Calculated properties

When In<sub>2</sub>ZnP<sub>2</sub>I<sub>2</sub> in R3m is calculated with rVV10, the average DOS within approximately ±0.4 eV of the Fermi level is 0.340 states/eV per atom. We ran DFT (PBEsol) on V<sub>3</sub>NbO<sub>8</sub> in Cm (in the ferromagnetic phase) and found that its average DOS within approximately ±0.4 eV of the Fermi level is 0.425 states/eV per atom, its spin polarisation in the vicinity of the Fermi level is 86.34 % and its highest spin magnetic moment among all atomic sites is 1.115 Bohr magnetons. We ran PBE+D3(BJ) on Pt<sub>3</sub>TaS<sub>6</sub>Se<sub>2</sub> in P2/m ((100) in-plane biaxial strain of -2%) (remark: doubtful: the average over energy may be far from the value at the Fermi level itself, and can even change the other way) and found that its average DOS within approximately ±0.4 eV of the Fermi level is 0.316 states/eV per atom. We ran DFT (PBE) on IrRu<sub>3</sub>O<sub>8</sub> in Cmmm ((010) in-plane biaxial strain of +1%) and found that its average DOS within approximately ±0.4 eV of the Fermi level is 0.588 states/eV per atom, its energy relative to the unstrained structure is 3.954 meV/atom and its mean in-plane stress σ<sub>∥</sub> (positive = tensile) is 6.162 GPa. We ran DFT-LDA on Ga<sub>6</sub>SbBi<sub>5</sub> in Pmm2 (ε_[100] = +2.4%, uniaxial) and found that its average DOS within approximately ±0.4 eV of the Fermi level is 0.110 states/eV per atom. When TaNbSe5 in P2/m is calculated with rSCAN, the average DOS within approximately ±0.4 eV of the Fermi level is 0.566 states/eV per atom. When WTaS2Se2 in Pm is calculated with DFT (PBEsol), the average DOS within approximately ±0.4 eV of the Fermi level is 0.411 states/eV per atom. We ran DFT (PBE) on Fe<sub>3</sub>N<sub>4</sub> in Fd-3m and found that its average DOS within approximately ±0.4 eV of the Fermi level is 0.693 states/eV per atom, its spin polarisation in the vicinity of the Fermi level is -25.33 % and its highest spin magnetic moment among all atomic sites is 1.560 Bohr magnetons. When Ti<sub>6</sub>C<sub>5</sub>N in P-3m1 (constrained to the Zr<sub>6</sub>C<sub>5</sub>N lattice) is calculated with PW91, the average DOS within approximately ±0.4 eV of the Fermi level is 0.251 states/eV per atom. When IrRu<sub>2</sub>TiO<sub>8</sub> in P2/m (ε_[100] = +0.8%, uniaxial) is calculated with DFT (PBE), the average DOS within approximately ±0.4 eV of the Fermi level is 0.599 states/eV per atom, the energy relative to the unstrained structure is 0.241 meV/atom and the uniaxial stress (tension positive) is 0.957 GPa. We ran PBE+D3(BJ) on AlB<sub>7</sub>Sb<sub>8</sub> in P-6m2 (remark: doubtful) and found that its average DOS within approximately ±0.4 eV of the Fermi level is 0.106 states/eV per atom. When Al<sub>6</sub>NiCoRu<sub>4</sub> in Cmmm ((001) in-plane biaxial strain of -1%) is calculated with DFT (PBEsol) (remark: doubtful), the average DOS within approximately ±0.4 eV of the Fermi level is 0.511 states/eV per atom, the spin polarisation in the vicinity of the Fermi level is -12.36 % and the highest spin magnetic moment among all atomic sites is 0.345 Bohr magnetons. We ran DFT (PBEsol) on NbZr<sub>2</sub>HfO<sub>8</sub> in I-42m (remark: doubtful) and found that its average DOS within approximately ±0.4 eV of the Fermi level is 0.336 states/eV per atom. We ran DFT (PBEsol) on Hf7ZrC8 in C2/m (at 5 GPa) and found that its average DOS within approximately ±0.4 eV of the Fermi level is 0.145 states/eV per atom. When Ti<sub>5</sub>NbO<sub>12</sub> in C2/m ((001) in-plane biaxial strain of -0.8%) is calculated with DFT (PBEsol) (remark: doubtful: the average over energy may be far from the value at the Fermi level itself, and can even change the other way), the average DOS within approximately ±0.4 eV of the Fermi level is 0.274 states/eV per atom. We ran r2SCAN meta-GGA on MoW<sub>3</sub>Si<sub>8</sub> in Cmmm ((100) in-plane biaxial strain of +0.5%) (remark: doubtful: the average over energy may be far from the value at the Fermi level itself, and can even change the other way) and found that its average DOS within approximately ±0.4 eV of the Fermi level is 0.095 states/eV per atom. We ran r2SCAN meta-GGA on Mo<sub>7</sub>WN<sub>8</sub> in P2/m (+3% strain along [100], no Poisson relaxation) and found that its average DOS within approximately ±0.4 eV of the Fermi level is 0.403 states/eV per atom. When AlFe<sub>2</sub>O<sub>4</sub> spinel in Fd-3m ((111) in-plane biaxial strain of +0.75%) is calculated with DFT (PBEsol), the average DOS within approximately ±0.4 eV of the Fermi level is 0.452 states/eV per atom, the spin polarisation in the vicinity of the Fermi level is -67.51 %, the highest spin magnetic moment among all atomic sites is 3.829 Bohr magnetons, the energy relative to the unstrained structure is 0.830 meV/atom and the mean in-plane stress σ<sub>∥</sub> (positive = tensile) is 2.279 GPa. When Mo<sub>5</sub>Si<sub>3</sub> (pentamolybdenum trisilicide) in P6<sub>3</sub>/mcm is calculated with RPBE (remark: doubtful: the average over energy may be far from the value at the Fermi level itself, and can even change the other way), the average DOS within approximately ±0.4 eV of the Fermi level is 0.829 states/eV per atom. When Pb<sub>2</sub>Mn<sub>2</sub>Ca in I4/mmm (collinear AFM, moments changing sign from one (100) plane to the next) is calculated with DFT (PBE), the average DOS within approximately ±0.4 eV of the Fermi level is 0.654 states/eV per atom, the highest spin magnetic moment among all atomic sites is 3.632 Bohr magnetons and the energy referenced to the solution from a ferromagnetic initial guess is -111.7 meV per Mn atom. We ran DFT (PBE) on MoTaHfC<sub>3</sub> in C2/c (ε_[010] = -1%, uniaxial) and found that its average DOS within approximately ±0.4 eV of the Fermi level is 0.393 states/eV per atom, its energy relative to the unstrained structure is 1.603 meV/atom and its uniaxial stress (tension positive) is -4.686 GPa. When MnLiSeTe in Cm is calculated with DFT (PBEsol), the average DOS within approximately ±0.4 eV of the Fermi level is 0.264 states/eV per atom and the highest spin magnetic moment among all atomic sites is 3.876 Bohr magnetons. When TiMoS3Se in P3m1 (+1.5% biaxial strain in the (0001) plane, other dimensions held) is calculated with rev-vdW-DF2, the average DOS within approximately ±0.4 eV of the Fermi level is 0.285 states/eV per atom, the energy relative to the unstrained structure is 5.443 meV/atom and the mean in-plane stress σ<sub>∥</sub> (positive = tensile) is 3.194 GPa. When Ta<sub>2</sub>SbAsO<sub>10</sub> in Pm (10 GPa) is calculated with DFT-LDA (remark: doubtful), the average DOS within approximately ±0.4 eV of the Fermi level is 0.077 states/eV per atom.